tetragonal Rh2AuGe (space group P4/mmm, #123), fixed Rh2CuGe cell / PET-OMat-S (machine-learned potential) (remark: without LO-TO splitting) / top zone-centre optical mode: 292 cm⁻¹
tetragonal Ti2CuGe (space group P4/mmm, #123) / PBEsol (remark: without LO-TO splitting) / top zone-centre optical mode: 327 cm⁻¹
NbPd2Cu (space group P4/mmm) / HSE06 (remark: without LO-TO splitting) / top zone-centre optical mode: 201 cm⁻¹
orthorhombic Pb4SnS3Se2 (space group Imm2, #44) / PBEsol (remark: without LO-TO splitting) / top zone-centre optical mode: 220 cm⁻¹
trigonal MgMn2P2 (space group P-3m1, #164) / PET-OMat-S (machine-learned potential) (remark: without LO-TO splitting) / top zone-centre optical mode: 369 cm⁻¹
rhombohedral NaSrSCl (space group R3m, #160) / PBEsol (remark: without LO-TO splitting) / top zone-centre optical mode: 224 cm⁻¹
InScO3 (space group R3c) / PET-MAD-S 1.6 (machine-learned potential) (remark: without LO-TO splitting) / top zone-centre optical mode: 640 cm⁻¹
La4Te3SeS3 (space group C2) / r2SCAN (remark: without LO-TO splitting) / top zone-centre optical mode: 281 cm⁻¹
Ga4GeP2Se (space group I-42m) / r2SCAN (remark: without LO-TO splitting) / top zone-centre optical mode: 350 cm⁻¹
HfCl4 (space group I-42m), on the lattice of TiCl4 / rVV10 (remark: without LO-TO splitting) / top zone-centre optical mode: 371 cm⁻¹
rhombohedral CsKBr2 (space group R-3m, #166), under 3 GPa pressure / PBEsol (remark: without LO-TO splitting) / top zone-centre optical mode: 151 cm⁻¹
tetragonal Li2AgAsS4 (space group I-42m, #121), +4.5% isotropic strain within the (100) plane / PBEsol (remark: without LO-TO splitting) / top zone-centre optical mode: 382 cm⁻¹
cadmium germanium phosphide chalcopyrite, uniaxially strained by -1% along [001] / optB88-vdW (remark: without LO-TO splitting) / top zone-centre optical mode: 356 cm⁻¹
Cs2PbCl2At2 (space group I4/mmm), at 1.5 GPa / PBEsol (remark: without LO-TO splitting) / top zone-centre optical mode: 174 cm⁻¹
BaCa3Se4 (space group P4/mmm) / SG4 (remark: without LO-TO splitting) / top zone-centre optical mode: 227 cm⁻¹
trigonal SrCaAu2Ga2 (space group P-3m1, #164) / SevenNet-0 (machine-learned potential) (remark: without LO-TO splitting) / top zone-centre optical mode: 174 cm⁻¹
HfSe (space group I41md) / PBEsol (remark: without LO-TO splitting) / top zone-centre optical mode: 225 cm⁻¹
BaWAs3 (space group C2/m), at 1.5 GPa / r2SCAN (remark: without LO-TO splitting) / top zone-centre optical mode: 292 cm⁻¹
triclinic NBrCl (space group P-1, #2), +1.6% isotropic strain within the (100) plane / HSE06+D3 (remark: without LO-TO splitting) / top zone-centre optical mode: 2547 cm⁻¹
C54 TiGe2 (space group Fddd), -1% biaxial strain in the (001) plane / r2SCAN (remark: without LO-TO splitting) / top zone-centre optical mode: 313 cm⁻¹
cubic La3GaC (space group Pm-3m, #221), fixed Gd3GaC cell / PET-OMat-S (machine-learned potential) (remark: without LO-TO splitting) / top zone-centre optical mode: 202 cm⁻¹
CsLaSTe (space group R3m) / PBEsol (remark: without LO-TO splitting) / top zone-centre optical mode: 198 cm⁻¹
cubic Rb2SeCl6 (space group Fm-3m, #225) / PBEsol (remark: without LO-TO splitting) / top zone-centre optical mode: 284 cm⁻¹
trigonal Ti2WC2Si (space group P3m1, #156) / PBEsol (remark: without LO-TO splitting) / top zone-centre optical mode: 690 cm⁻¹